## Eu2MgSi2O7 (No. 113)
PBEsol+U results
ion-clamped dielectric constant: 3.11
ionic permittivity: 6.02
index of refraction: 1.76
birefringence: 0.022
R (below E_g): 0.076
electronic polarizability volume: 16.3 Å³ per formula unit

## La2InGaO6 (No. 14)
HSE06 results
ion-clamped dielectric constant: 4.29
index of refraction: 2.07
birefringence: 0.029
R (below E_g): 0.122
electronic polarizability volume: 16.2 Å³ per formula unit

## MgZnTe2 (Pmn21)
r2SCAN and r2SCAN+rVV10 results
ion-clamped dielectric constant: 6.21
ionic permittivity: 2.45
index of refraction: 2.49
birefringence: 0.050
R (below E_g): 0.183
electronic polarizability volume: 18.6 Å³ per formula unit

## LaAlV2O8 (P-3m1)
HSE06 results
ion-clamped dielectric constant: 3.53
index of refraction: 1.88
birefringence: 0.120
R (below E_g): 0.093
electronic polarizability volume: 17.8 Å³ per formula unit

## Sr2ZrSnO6 (No. 225)
HSE06 results
ion-clamped dielectric constant: 3.79
index of refraction: 1.95
birefringence: 0.000
R (below E_g): 0.103
electronic polarizability volume: 15.9 Å³ per formula unit

## HfP2S6 (No. 43)
HSE06 results
ion-clamped dielectric constant: 4.54
index of refraction: 2.13
birefringence: 0.346
R (below E_g): 0.131
electronic polarizability volume: 30.4 Å³ per formula unit

## CaTi2F10 (No. 5)
HSE06 results
ion-clamped dielectric constant: 2.09
index of refraction: 1.44
birefringence: 0.018
R (below E_g): 0.033
electronic polarizability volume: 13.0 Å³ per formula unit

## NaSrBO3 (No. 14)
HSE06 results
ion-clamped dielectric constant: 2.72
index of refraction: 1.65
birefringence: 0.052
R (below E_g): 0.060
electronic polarizability volume: 6.35 Å³ per formula unit

## Cr(SO4)F (C2/c)
HSE06 results
ion-clamped dielectric constant: 2.98
index of refraction: 1.73
birefringence: 0.077
R (below E_g): 0.071
electronic polarizability volume: 7.61 Å³ per formula unit

## SrBeF4 (No. 14)
HSE06 results
ion-clamped dielectric constant: 2.05
index of refraction: 1.43
birefringence: 0.009
R (below E_g): 0.032
electronic polarizability volume: 4.59 Å³ per formula unit

## PbZrO3 (No. 32)
r²SCAN results
ion-clamped dielectric constant: 5.45
index of refraction: 2.33
birefringence: 0.036
R (below E_g): 0.160
electronic polarizability volume: 10.5 Å³ per formula unit
highest polar LO phonon frequency: 777 1/cm
observed: PbZrO3 (Pbam): electronic permittivity 4.8, refractive index 2.16 (at 589 nm, least principal value)

## Li2O2 (No. 71)
r²SCAN results
remark: has imaginary modes
ion-clamped dielectric constant: 2.61
index of refraction: 1.62
birefringence: 0.232
R (below E_g): 0.055
electronic polarizability volume: 2.81 Å³ per formula unit
highest polar LO phonon frequency: 692 1/cm

## CaCu2S2 (No. 164)
HSE06 results
ion-clamped dielectric constant: 6.42
index of refraction: 2.53
birefringence: 0.043
R (below E_g): 0.188
electronic polarizability volume: 13.1 Å³ per formula unit

## Sm3TaO7 (No. 63)
HSE06 results
ion-clamped dielectric constant: 4.11
index of refraction: 2.03
birefringence: 0.036
R (below E_g): 0.115
electronic polarizability volume: 18.7 Å³ per formula unit

## Ag3GeF7 (No. 8)
r²SCAN results
ion-clamped dielectric constant: 2.90
ionic permittivity: 7.15
index of refraction: 1.70
birefringence: 0.121
R (below E_g): 0.068
electronic polarizability volume: 14.2 Å³ per formula unit

## 2H delafossite AgInO2
HSE06 results
ion-clamped dielectric constant: 4.60
index of refraction: 2.14
birefringence: 0.060
R (below E_g): 0.133
electronic polarizability volume: 7.68 Å³ per formula unit

## Li2MnSiO4 (Pmn21)
HSE06 results
ion-clamped dielectric constant: 2.84
index of refraction: 1.68
birefringence: 0.045
R (below E_g): 0.065
electronic polarizability volume: 7.60 Å³ per formula unit

## Ag2Ti4O9 (C2/m)
r²SCAN results
ion-clamped dielectric constant: 5.36
ionic permittivity: 14.0
index of refraction: 2.32
birefringence: 0.034
R (below E_g): 0.157
electronic polarizability volume: 26.3 Å³ per formula unit

## C6H12K2MnN8O16 (No. 2)
r2SCAN+U+rVV10 and HSE06 results
ion-clamped dielectric constant: 2.76
ionic permittivity: 2.47
index of refraction: 1.66
birefringence: 0.403
R (below E_g): 0.062
electronic polarizability volume: 40.7 Å³ per formula unit

## Tl2Au2P2Se6 (No. 12)
r2SCAN and r2SCAN+rVV10 results
ion-clamped dielectric constant: 8.34
ionic permittivity: 8.69
index of refraction: 2.89
birefringence: 0.110
R (below E_g): 0.236
electronic polarizability volume: 53.0 Å³ per formula unit

## brannerite-type MgV2O6 (No. 12)
HSE06 results
ion-clamped dielectric constant: 4.32
index of refraction: 2.08
birefringence: 0.304
R (below E_g): 0.123
electronic polarizability volume: 12.7 Å³ per formula unit

## Mg2CdSeS2 (No. 36)
HSE06 results
ion-clamped dielectric constant: 4.37
index of refraction: 2.09
birefringence: 0.026
R (below E_g): 0.125
electronic polarizability volume: 18.5 Å³ per formula unit

## BaCoO2 (No. 152)
HSE06 results
ion-clamped dielectric constant: 3.93
index of refraction: 1.98
birefringence: 0.028
R (below E_g): 0.108
electronic polarizability volume: 7.94 Å³ per formula unit

## Ca3NbN3 (No. 63)
HSE06 results
ion-clamped dielectric constant: 8.35
index of refraction: 2.89
birefringence: 1.416
R (below E_g): 0.236
electronic polarizability volume: 20.2 Å³ per formula unit